HSE06 on r2SCAN geometries predicts that an O atom (of a hydroxyl; neighbours Ga at 1.95 Å (which has 4 O), Zn at 1.98 Å (4 O); H at 1.002 Å; 1.0 Å from the defect) at interstitial H (charge +1; as a hydroxyl; nearest metals Ga at 2.3 Å, Zn at 2.3 Å, Zn at 2.7 Å, Ga at 2.8 Å and In at 3.0 Å) in low-density amorphous structure of InGaZnO4 at 5.53 grams per cubic centimetre (remark: such values missed their lab check; a learned potential made the glass) has an electric quadrupole coupling constant C_Q of the O-17 nucleus of 6.63 MHz and a quadrupolar asymmetry parameter ηQ of 0.20.
rev-vdW-DF2 gives the reaction MoO2Cl2* → MoOCl2* + O* on Mo(321) precovered with 5.4 Al per nm² (1.11 nm² cell) a breaking Mo-O bond distance at the TS of 2.98 Å, a magnitude of the imaginary frequency at the transition state in the rigid-slab approximation of 106 1/cm, a Bader charge on the adsorbate in the transition state (net) of -3.70 e and a ΔZPE‡ (forward) of -0.02 eV.
r2SCAN gives vacancy-mediated migration of Ta in RhAl in No. 221 (on Rh's site, paired with a vacancy of Rh, rich limits set by the pure elements or spontaneous vacancies, ignoring other compounds) (remark: this method missed its lab check; an upper bound; diffusion in real samples may be far faster) an activation energy for diffusion including vacancy formation in the rhodium-rich limit of 5.31 eV and an activation energy for diffusion including vacancy formation in the aluminum-rich limit of 3.53 eV.
r2SCAN gives Zn on Al's site next to a vacancy of Al in wurtzite AlN in P63mc (in its lowest form at each charge) (remark: the spin is unsure; not checked against measurements) a lowest eigenvalue of the elastic dipole tensor in charge state -1, with the Fermi level at the VBM (positive for lattice expansion) of 3.1 eV, a second-largest principal value of the elastic dipole tensor Pij at q = -1 with the Fermi level at the valence band edge (positive sign for expansion) of 13.1 eV and a largest elastic dipole eigenvalue at charge -1, Fermi energy at the valence-band maximum (positive if the lattice expands) of 13.5 eV.
r2SCAN ΔSCF predicts that the complex formed by Hf incorporated on the Ga sublattice and Li incorporated on the Ga sublattice in β-Ga2O3 in No. 12 (charge -1, on the Ga site with 6 O at 1.94 to 2.07 Å, atom: O with 1 Ga at 1.81 Å, 1 Hf at 1.94 Å and 1 Li at 2.13 Å, 1.9 Å from the defect) (remark: such values missed their lab check) has an O 1s core-level shift relative to the same site in the perfect crystal of -0.73 eV, an O 1s BE shift referenced to the mean over O sites in the pristine host of -0.95 eV, an initial-state component of the oxygen 1s XPS chemical shift, referenced to the same crystallographic site in the defect-free host of -0.74 eV and a final-state relaxation contribution to the O 1s BE shift from the perfect-lattice value at the same site of 0.01 eV.
G0W0@ωB97X-D3(BJ)//ωB97X-D3(BJ) gives gaseous ReO2 (name: rhenium dioxide) (remark: not checked against measurements) an ionization energy of occupied level 13, counted from the highest, degenerate levels grouped of 29.7 eV.
HSE06 gives S incorporated on the O sublattice in quartz-type GeO2 (net spin 0 μB at charge +2 and 1 μB at charge +1, in a metastable form at charge +1) (remark: it has rearranged away from the named sites; the same atoms are lower as another defect; the carrier changes its orbital on the way; such barriers missed their lab check, and real ones can be far lower) a nonradiative electron capture barrier in the Marcus approximation, charge state +2 before capture of 0.12 eV, a height of the crossing point above the initial-state minimum in the configuration coordinate diagram, hole capture at q = +1 of 0.51 eV and a Marcus activation energy for hole capture by the defect in charge state +1 of 0.30 eV.
PBEsol predicts that Mn hopping between interstitial positions in rhombohedral LaAlO3 in No. 167 (path: the lowest for long-range travel along one line, charge 0) (remark: rough, as the host's stress is far from linear; a rival form or path lies close; not checked against measurements) has an activation volume for migration (positive when the barrier increases with pressure) of 3.8 Å^3.
r2SCAN predicts that a Ga atom (bonded to 4 O; 3.26 Å from the defect) at interstitial H (charge -1; as H on metal; nearest metals Zn at 1.6 Å, Zn at 1.7 Å, Zn at 2.9 Å, Zn at 3.1 Å and Ga at 3.2 Å) in amorphous GaZnO_x (Ga/Zn = 1/2) (remark: not checked against measurements; a learned potential made the glass; usually not the lowest form at this charge; without the cell's charged background, about 0.2 eV higher per unit of positive charge; with the core hole its sign may differ) has an initial-state Ga 1s binding energy relative to the average for gallium in the defect-free film of 0.31 eV and a Ga 1s binding energy shift in the initial-state approximation, relative to the same atom without the defect of 0.10 eV.
rev-vdW-DF2 gives the reaction CpH* → (Cp)* + H* on Al/Cu-terminated η2-CuAl(001) (axes b < c < a) (remark: not checked against measurements) an energy of reaction with all species adsorbed separately of 0.22 eV.
r2SCAN + T-matrix and Boltzmann transport gives Mo incorporated on the In sublattice in InN (charge +3, no free-carrier scattering, 1e20 defects/cm³) (remark: this method missed its lab check on dopants that give free carriers; the change in the bonds probably reaches beyond the atoms calculated) a mean phonon-defect scattering rate at 0.5 THz (mass perturbation only) of 0.00055 ns⁻¹, a mean phonon-defect scattering rate at 1 THz (mass perturbation only) of 0.0089 ns⁻¹, a mean phonon-defect scattering rate at 1.5 THz (mass perturbation only) of 0.048 ns⁻¹, a mean phonon-defect scattering rate at 2 THz (mass perturbation only) of 0.18 ns⁻¹, a mean phonon-defect scattering rate at 3 THz (mass perturbation only) of 2.1 ns⁻¹ and a mean phonon-defect scattering rate at 4 THz (mass perturbation only) of 3.6 ns⁻¹.
HSE06 ΔSCF on r2SCAN+rVV10 geometries gives a Cl atom (in ClMoO2; bonded to Mo) of the adsorbed product of the step N-H* + MoO2Cl2 → N-MoO2Cl* + HCl on aminated monoclinic HfO2(001) (bridging NH2: 3.8 nm⁻², bridging OH: 3.8 nm⁻²) (coverage 0.95 per nm²) (remark: not checked against measurements; the surface is metastable, as it has a lower form; the product may have lower forms) a chemical shift ΔEb of the chlorine 2p3/2 binding energy relative to chlorine bonded to molybdenum in MoO2Cl2 vapour of -3.35 eV.
r2SCAN+rVV10 gives monoclinic (P21/c) HfO2 with La on 6.25% of the cation sites and compensating vacancies on 1.56% of the O sites, with the dopants filling adjacent cation planes in turn, normal to the polar phase's b axis (stress-free, Hf30La2O63 cell) an average Bader charge of La of 2.14 e, an average Bader charge of Hf of 2.72 e and an average Bader charge of O of -1.36 e.
HSE06 (relaxed in HSE06) predicts that an O vacancy with one H inside, in amorphous InSnO (cation ratio In:Sn = 9:1) (mean over sites, Fermi level at the conduction band minimum, against ½O2 and ½H2) (remark: a learned potential made the glass; not checked against measurements; some of its traps are shallow in r2SCAN, and may ionise in a larger cell; at some sites another trap is over 1 eV lower) has an energy of formation for charge state -1 of 5.47 eV.
r2SCAN+rVV10 predicts that an unsupported (210) thin film of brookite-phase TiO2 with 4 cation layers (indexed on a 9.2 × 5.4 × 5.1 Å cell, with 4 HF taken up on each face per 73 Å² cell) (remark: not checked against measurements; these methods wrongly put other TiO2 phases below rutile) has an E_rel (refs. bulk P42/mnm rutile and free HF, 0 K) of -128.3 meV per cation and an energy of the parent bulk crystal relative to bulk rutile (P42/mnm) of -15.8 meV per cation.
r2SCAN predicts that an extra S atom in amorphous MoN (in one cell, at the most stable site, with nearby atoms Mo 2.39, Mo 2.44, Mo 2.52, Mo 2.54, Mo 2.60, N 2.73, Mo 2.77, Mo 2.90 Å away) (remark: a most stable site has a host atom moved to another place, and a lower one may have been missed; a learned potential made the glass) has a S vibrational frequency (frozen host, lowest of three modes) of 212 1/cm, an intermediate of the three vibrational eigenfrequencies of the S atom in a static host of 327 1/cm and a S vibrational frequency (frozen host, highest of three modes) of 373 1/cm.
LAK on r2SCAN geometries gives an O atom (bonded to 3 In and 1 Ga; 2.54 Å from the defect) at interstitial H (charge -1; as H on metal; nearest metals In at 1.8 Å, In at 2.3 Å, Ga at 2.4 Å, Ga at 2.6 Å and Ga at 2.9 Å) in amorphous In-Ga oxide (In:Ga = 3:1) (remark: such values missed their lab check; a learned potential made the glass; it may ionize in a larger cell; usually not the lowest form at this charge) an electric quadrupole coupling constant C_Q of the O-17 nucleus of 3.41 MHz.
LAK on r2SCAN geometries gives an O atom (bonded to 2 Ga and 2 Zn; to 3 Ga without the defect; 1.74 Å from the defect) at an O vacancy (charge +2; the missing O was bonded to 1 In, 1 Ga and 1 Zn; nearest metals Ga at 2.0 Å, Zn at 2.3 Å, In at 2.8 Å, Ga at 3.1 Å and Zn at 3.1 Å) in amorphous 1:4:1 indium-gallium-zinc oxide (remark: such values missed their lab check; a learned potential made the glass; includes a lasting rearrangement of the glass; the sign means little, as η is near 1) an electric quadrupole coupling constant C_Q of the O-17 nucleus of 2.76 MHz.
DD-r2SCAN predicts that the complex formed by Si incorporated on the Zr sublattice and Si incorporated on the Zr sublattice in monoclinic ZrO2 (in its lowest form at each charge) (remark: not checked against measurements) has a relaxation volume at charge +1, Fermi level at the top of the valence band of -7.8 Å^3 and an Ω_rel for q = +1 with EF at the conduction-band minimum of -7.5 Å^3.
r2SCAN+rVV10//rev-vdW-DF2 predicts that the reaction HCOOH* → COOH* + H* on Rh(111) precovered with 9.9 F per nm² (1.01 nm² cell) (remark: the same calculation in rev-vdW-DF2 missed its lab check on clean surfaces' barriers; the barrier may be too high, as the path starts above the reactants' lowest state; any barrier to entering the layer is left out; the slab's lower magnetic state isn't used) has an ETS relative to the gas-phase reactant of -0.59 eV.
harmonic transition-state theory on RPBE//rev-vdW-DF2 gives the reaction CH3CH2OH* → CH2CH2OH* + H* on Ir(111) precovered with 1.9 (MeCp) per nm² (1.61 nm² cell) (remark: the reactant is unbound in this method, so this means little) a log10 of the forward rate constant in s⁻¹ at 200 °C of 0.4, a log10 of the forward rate constant in s⁻¹ at 300 °C of 2.4 and a log10 of the forward rate constant in s⁻¹ at 400 °C of 3.8.
HSE06-D3(BJ) on r2SCAN+rVV10 geometries predicts that a bilayer of H-WSeTe (Se-W-Te from the bottom) on H-WSeTe (Te-W-Se from the bottom) in AbA CbC stacking (sites lettered from the bottom, anions in capitals) (remark: not checked against measurements; sensitive to the layer spacing, which this method didn't relax) has an energy relative to AbA BaB stacking of 14.09 meV per unit cell.
PBEsol on rescaled r2SCAN geometries predicts that a Cl interstitial defect in TaB2 in No. 191 (most stable site, Cl next to 1 B, Cl taken from HCl with release of H2) (remark: not checked against measurements; the real crystal is probably full of vacancies, unlike this ideal one; the small cell strains the interstitial, raising its energy) has an E_sol (no ZPE) of 11.90 eV and an impurity solution energy after r2SCAN zero-point correction of 11.94 eV.
r2SCAN with a full core hole predicts that an O atom (neighbours Ga at 1.87 Å (which has 4 O), Ga at 1.88 Å (4 O), In at 2.16 Å (5 O); 2.72 Å from the defect) at an O vacancy (charge +2; the missing O was bonded to 2 In and 1 Ga; nearest metals In at 2.2 Å, Ga at 2.8 Å, In at 3.0 Å, Zn at 3.2 Å and Ga at 3.3 Å) in amorphous 1:3:2 indium-gallium-zinc oxide (1 eV broadening, energy scale calibrated to ZnO's measured peak) (remark: not checked against measurements; a learned potential made the glass) has an O K-edge XANES peak height (absolute cross section, peak 1 of 3) of 1.26 Mb, a σ_peak (O K-edge, 2nd of 3 peaks) of 0.82 Mb and a peak absorption cross section σ_peak at the oxygen K edge (3rd peak out of 3) of 0.50 Mb.